Computed values

According to r2SCAN+rVV10, the reaction NH3(g) + C2H5* → NH2* + C2H6(g) (exchange with a surface group; the molecule's H atom bonds to the surface group's C atom, and the rest of the molecule stays on the surface) at a surface Ga atom on GaN (10-10) surface, otherwise clean (H on an adjacent N, 1.32 nm² surface cell) (remark: not checked against measurements; includes a rearrangement after desorption) has a desorption energy of the gaseous product of -0.15 eV.
According to r2SCAN+rVV10, the etch step *Al + *OH + HCl(g) → *Al-Cl + H2O(g) (HCl turning OH into H2O) on (0001) surface of AlN with 3/4 of the first-layer aluminum atoms bonded to OH and 1/4 to H$_{2}$O (1.00 nm² supercell) (remark: not checked against measurements; includes a rearrangement after desorption; other bonds change too; the polar slab has an unscreened field; the surface is metastable, as it has a lower form) has a desorption energy of the gas-phase product of 0.27 eV.
At the HSE06-D3(BJ)//r2SCAN+rVV10 level, the etch step (*NH)3SiF + HF(g) + HF(g) → (*NH)2SiF2 + *NH2 + HF(g) (HF breaking the Si-N back bond, with a second HF as the proton's relay; NH in place of three of the site's O neighbours) on α-cristobalite SiO2(101) with 4.9 single silanols per nm² (1.63 nm² cell) (remark: not checked against measurements; a better way to the gas may need less) shows a product desorption energy of 0.51 eV.
According to HSE06-D3(BJ)//r2SCAN+rVV10, the etch step (*N)2SiF2 + HF(g) + HF(g) → (*N)SiF3 + *NH + HF(g) (HF breaking the Si-N back bond, with a second HF as the proton's relay; once the site has reacted with 1 HF; the site also has a dative bond to *NH2) on β-Si3N4(0001) with 6.0 NH2 and 6.0 NH per nm² (1.50 nm² cell) (remark: not checked against measurements; a better way to the gas may need less) has a product desorption energy of 0.48 eV.